Compound & Case & Functional & Remark & Result \\
\hline
amorphous SiO$_2$ with 4.1 OH per 100 Å² of surface & reaction [C4H9O3P]H* + MoO2Cl2 → [C4H9O3P]MoO2Cl* + HCl at a full inhibitor layer of butylphosphonic acid (bound by BuPO3H2 + OH* → PC4H10O3* + H2O; 3.4 per nm²), surface cell area 1.45 nm², p = 10 Pa & transition-state theory on HSE06-D3(BJ)//r2SCAN+rVV10 & not checked against measurements; one patch of a glass that a learned potential made; the slab has a lower form; with estimated vibrations & Arrhenius activation energy E$_a$ with the adsorbed state as initial state, T = 400 °C 0.49 eV; log k (base 10, k in s⁻¹) for the surface reaction from the adsorbed state at 400 °C 9.6; log10 of the reactive sticking coefficient at 400 °C -2.0 \\
amorphous HfO$_2$ with 6.7 OH per 100 Å² of surface & reaction O-H* + PH3 → O-PH2* + H2, surface cell area 1.19 nm², p = 10 Pa & transition-state theory on HSE06-D3(BJ)//r2SCAN+rVV10 & r2SCAN+rVV10 missed its lab check on sticking probabilities; a lower path may exist; one patch of a glass that a learned potential made; with estimated vibrations & Arrhenius activation energy E$_a$ with the adsorbed state as initial state, T = 250 °C 2.40 eV; log k (base 10, k in s⁻¹) for the surface reaction from the adsorbed state at 250 °C -11.6; log k$_b$ (base 10, backward reaction, s⁻¹) at 250 °C -3.9; log10 of the reactive sticking coefficient at 250 °C -20.9 \\
W(110) (clean surface) & reaction [C2H5O]* + MoCl5 → Cl* + [C2H5O]MoCl4 at a full inhibitor layer of ethanol (bound by EtOH → C2H5O* + ½ H2; 6.7 per nm²), surface cell area 1.48 nm², p = 10 Pa & transition-state theory on optB88-vdW//r2SCAN+rVV10 & not checked against measurements; a lower path may exist; each molecule is taken to wait as the bound ion; from a constrained structure, not a true saddle; the adsorbed precursor is ionized, so this holds only at about one per cell; with estimated vibrations & Arrhenius activation energy E$_a$ with the adsorbed state as initial state, T = 400 °C 1.79 eV; log k (base 10, k in s⁻¹) for the surface reaction from the adsorbed state at 400 °C -2.0 \\
a-Si$_3$N$_4$ with an areal density of 4.3 per nm² for NH$_2$ and 4.3 per nm² for NH & reaction N-H* + Hf(NMe2)4 → N-Hf(NMe2)3* + HNMe2 (Hf(NMe2)4 = tetrakis(dimethylamido)hafnium) at a full inhibitor layer of CF3COOH (bound by CF3COOH + NH2* → C2O2F3* + NH3; 3.4 per nm²), less one molecule per cell,, surface cell area 1.16 nm², p = 10 Pa & transition-state theory on r2SCAN+rVV10 & not checked against measurements; its edge-sharing tetrahedra may be unusually reactive; one patch of a glass that a learned potential made; the slab has a lower form; with estimated vibrations & Arrhenius activation energy E$_a$ with the adsorbed state as initial state, T = 250 °C 0.59 eV; log10 of the forward prefactor in s⁻¹ at 250 °C, with the adsorbed state as the initial state 9.4; log k (base 10, k in s⁻¹) for the surface reaction from the adsorbed state at 250 °C 3.7; log k$_b$ (base 10, backward reaction, s⁻¹) at 250 °C 12.3; log10 of the reactive sticking coefficient at 250 °C -8.8 \\
Ru(0001) (clean surface) & reaction Hf(NMe2)4 → C8H23HfN4* + H* (by C-H scission; Hf(NMe2)4 = tetrakis(dimethylamido)hafnium) at a full inhibitor layer of diethyl sulfide (bound by Et2S → C2H5S* + C2H5*; 2.5 per nm²), surface cell area 1.57 nm², p = 10 Pa & transition-state theory on optB88-vdW//r2SCAN+rVV10 & not checked against measurements; the inhibitors move aside, over an unknown barrier; with estimated vibrations & Arrhenius activation energy E$_a$ with the adsorbed state as initial state, T = 250 °C 1.09 eV; log k (base 10, k in s⁻¹) for the surface reaction from the adsorbed state at 250 °C -1.9; log k$_b$ (base 10, backward reaction, s⁻¹) at 250 °C 7.7; log10 of the reactive sticking coefficient at 250 °C -11.8 \\
TiN(100) (clean surface) & reaction [C4H9S]* + Mo(NMe2)4 → NMe2* + [C4H9S]Mo(NMe2)3 (Mo(NMe2)4 = tetrakis(dimethylamido)molybdenum) at a full inhibitor layer of butanethiol (bound by BuSH → C4H9S* + ½ H2; 5.6 per nm²), less one molecule per cell,, surface cell area 1.78 nm², p = 10 Pa & transition-state theory on rev-vdW-DF2//r2SCAN+rVV10 & not checked against measurements; from a constrained structure, not a true saddle; its electronic state is in doubt; the reference layer relaxed to a lower form; with estimated vibrations & Arrhenius activation energy E$_a$ with the adsorbed state as initial state, T = 250 °C 4.09 eV; log k (base 10, k in s⁻¹) for the surface reaction from the adsorbed state at 250 °C -31.4; log10 of the reactive sticking coefficient at 250 °C -44.8 \\
amorphous Al$_2$O$_3$ with 7.2 OH per 100 Å² of surface & reaction O-H* + MoO2Cl2 → O-MoO2Cl* + HCl at a full inhibitor layer of 1,2,4-triazole (bound by triazole + OH* → C2H2N3* + H2O; 2.7 per nm²), less one molecule per cell,, surface cell area 1.11 nm², p = 10 Pa & transition-state theory on r2SCAN+rVV10 & not checked against measurements; one patch of a glass that a learned potential made; the slab has a lower form; with estimated vibrations & Arrhenius activation energy E$_a$ with the adsorbed state as initial state, T = 400 °C 0.67 eV; log10 of the forward prefactor in s⁻¹ at 400 °C, with the adsorbed state as the initial state 13.2; log k (base 10, k in s⁻¹) for the surface reaction from the adsorbed state at 400 °C 8.2; log10 of the reactive sticking coefficient at 400 °C 0.0 \\
bare Cu(111) & reaction Ru(EtCp)2 → C14H17Ru* + H* (by C-H scission; Ru(EtCp)2 = bis(ethylcyclopentadienyl)ruthenium) at a full inhibitor layer of benzotriazole (bound by benzotriazole → C6H4N3* + ½ H2; 4.7 per nm²), less one molecule per cell,, 1.48 nm² cell, gas at 10 Pa & transition-state theory on optB88-vdW//r2SCAN+rVV10 & not checked against measurements; the inhibitors move aside, over an unknown barrier; with estimated vibrations & Arrhenius activation energy E$_a$ with the adsorbed state as initial state, T = 250 °C 2.45 eV; log k (base 10, k in s⁻¹) for the surface reaction from the adsorbed state at 250 °C -9.7; log k$_b$ (base 10, backward reaction, s⁻¹) at 250 °C 8.5; log10 of the reactive sticking coefficient at 250 °C -21.5 \\